Calculated properties

the reaction CoH(PF3)4(g) + 2 SiH3N(CH3)2(g) → CoSi2(s) + 2 HN(CH3)2(g) + 4 PF3(g) + 5/2 H2(g) was studied in optB88-vdW//rev-vdW-DF2 (remark: this method missed its lab check, putting depositions too far uphill), where its reaction energy (electronic) equals 1.17 eV, its Gibbs free energy of reaction at 200 °C and 1 bar partial pressure of each gas equals -2.68 eV, its Gibbs free energy of reaction at 300 °C and 1 bar partial pressure of each gas equals -3.43 eV and its Gibbs free energy of reaction at 400 °C and 1 bar partial pressure of each gas equals -4.17 eV.
oxygen vacancy in amorphous mixed In–Zn oxide, metal ratio In:Zn = 1:2 (mean of the samples) was studied in HSE06 (relaxed in HSE06) + transition-state theory with r2SCAN prefactors (remark: a learned potential made the glass; not checked against measurements), where its lg(D / cm² s⁻¹) at 100 °C, Fermi level at E_C, with trapping at charge 0 equals -17.9.
Within DD-PBE0, interstitial H in amorphous In-Si-O with an In/Si atomic ratio of 14/1 (structure 6, 152 atoms per cell, E_F = E_C, μ = ½E(H2)) (remark: a learned potential made the glass; not checked against measurements) is found to have a formation energy at the most stable site in charge state +1 of -1.39 eV and an E_form at the most stable site (q = -1, hydride only for q = -1) of 1.01 eV.
RhCl(CO)2* dissociation to Rh(CO)2* + Cl* on O/Rh(211) with 7.5 O atoms/nm² (lateral cell area: 1.07 nm²) was studied in rev-vdW-DF2 (remark: this method missed its lab check on clean surfaces' barriers; the barrier may be too high, as the path starts above the reactants' lowest state; the layer rearranges into a higher form than its reference, and a lower one may exist), where its transition-state energy referenced to the vapour-phase reactant equals -2.53 eV.